First-principles data

1. RbK2Tb(PO4)2 [P-3m1]: r²SCAN shortest P–O distance 1.50 Å, shortest Tb–O distance 2.25 Å, shortest K–O distance 2.57 Å, shortest Rb–O distance 3.14 Å
2. C7H7CuINO [P2_12_12_1]: r2SCAN+rVV10 shifted to the HSE06 gap n (E ∥ a, λ = 589 nm) 1.83, RI at 589 nm (along b) 2.21, refractive index nc at 589 nm 2.27
3. Zr4IrSi [P4/mcc]: r²SCAN perceptual lightness L* 78, CIELAB red-green coordinate a* -2, CIELAB b* 10, chroma in the CIE L*a*b* colour space 10
4. Ca8Ag2Bi [C2/m]: r²SCAN plasma frequency 2.45 eV, rms Fermi velocity ⟨v_F²⟩^(1/2) 3.60 ×10⁵ m/s, resistivity–mean free path product (ρλ) 31.4 ×10⁻¹⁶ Ω m², ωp,min 2.14 eV, plasma frequency along the direction where it is highest 2.66 eV, best-axis ρλ 28.3 ×10⁻¹⁶ Ω m²
5. NaAc2OsO6 [P2_1/c]: r²SCAN mean Os spin magnetic moment including the spin polarization it induces 3 μB
6. TiNiGa [P-6m2]: r²SCAN real part of the dielectric constant at a wavelength of 633 nm 6.0, imaginary permittivity ε″ at 633 nm 22
7. Yb2Au3Sn2 [R-3m]: r²SCAN ⟨V_Bader⟩(Yb) 16.0 Å³, ⟨V_Bader⟩(Au) 25.9 Å³, ⟨V_Bader⟩(Sn) 23.2 Å³
8. Lu2Fe3Si5 [P4/mnc]: r²SCAN net spin moment 0.00 Bohr magnetons per atom
9. Rb2ZrW3O12 [R-3m]: r²SCAN average Bader charge of Rb 0.93 e, average Bader charge of Zr 2.72 e, average Bader charge of W 3.20 e, average Bader charge of O -1.18 e
10. ZnSc4Se2S [P2/m]: r²SCAN g(EF) 0.36 per eV per atom
11. YIrPtSi2 [P4/nmm]: r²SCAN per-atom electron population of the occupied Y(4d) states 2.1, Y 4d-band center vs. EF (occupied states) -3.08 eV, per-atom electron population of the occupied Ir(5d) states 8.1, Ir 5d-band center vs. EF (occupied states) -3.66 eV, per-atom electron population of the occupied Pt(5d) states 8.9, Pt 5d-band center vs. EF (occupied states) -4.91 eV
12. Cs2TlBiO4 [I-4]: r2SCAN shifted to the HSE06 gap + SOC calculated onset energy in excess of the band gap Eg 0.44 eV, absorption threshold for vertical transitions at α = 10 μm⁻¹ 2.02 eV, direct absorption coefficient at 589 nm 17 per μm, ideal PCE at 0.5 μm absorber thickness (direct transitions only) 17.5 %
13. C8H6ClNO3 [P4_3]: r2SCAN+rVV10 m*_DOS (electrons) 2.7 mₑ, conduction-band effective DOS at 300 K 1.1e+20 cm⁻³, energy difference between the first and second conduction bands 0.00 eV, effective mass of a hole (m*h) 5.0 mₑ, valence band DOS mass 4.2 mₑ, VB effective density of states at 300 K 2.2e+20 cm⁻³
14. Tl2AgInBr6 [P2_1/c]: r2SCAN+rVV10 In quadrupolar coupling constant CQ (absolute value) 23.3 MHz, highest-frequency In NQR line 3.79 MHz
15. SmZn5 [P6/mmm]: r²SCAN reflectivity (450 nm) 56 %, reflectivity (550 nm) 55 %, reflectivity (633 nm) 53 %, reflectivity (650 nm) 53 %
16. Y4Hf3O12 [P-1]: r²SCAN calculated lowest direct bandgap including spin-orbit interaction 5.05 eV